Calculated properties

Compound, Space group, System, Theory, Remark, Change in cell volume per atom [%]
cubic Li4Zn4As3P, P-43m, "Ga_{Zn}, 25% Ga", GGA-PBE, doubtful, 4.110